Calculated properties

Within r²SCAN, WSi2 in I4/mmm (C11b-type structure, fully relaxed shear deformation in the (011)[100] system) is found to have a stiffness of the softest long-wavelength acoustic wave (at 10.5% shear strain) of 131.8 GPa and a stiffness of the softest long-wavelength acoustic wave (at 14% shear strain) of 99.9 GPa.